Simulation summary

Crystal	Symmetry	System	Method	Remark	Calculated VBM–CBM gap [eV]
Ba₃Mn₂As₂Te₂	R3̄m	-	HSE06 hybrid DFT	-	1.28
Li₂HgSiTe₄	I4̄2m	-	G0W0 with spin-orbit coupling	-	1.72
HgCd₂O₃	R3̄m	-	HSE06 hybrid DFT	-	1.31
CuFeSc2O6	Cm	-	r²SCAN+U	-	0.97
ErZrSbO5	P21/c	-	r²SCAN+rVV10	4f levels left out	0.98
ZnMoN₂	P6₃mc	-	r2SCAN meta-GGA	-	0.26
Sb₂B₃N₃TeI	R32	-	HSE06 hybrid DFT	-	1.23
Ni2In-type strontium difluoride	-	-	r2SCAN meta-GGA	-	7.03
YGaO₃	I4₁/a	no spin	r2SCAN meta-GGA	-	4.19
Be₇C₂N₂	R3m	-	r2SCAN meta-GGA	-	1.50
BaWF₈	Cmcm	-	r2SCAN meta-GGA	-	3.78
Zn₃Fe₂GeS₈	Aem2	-	HSE06 hybrid DFT	-	1.83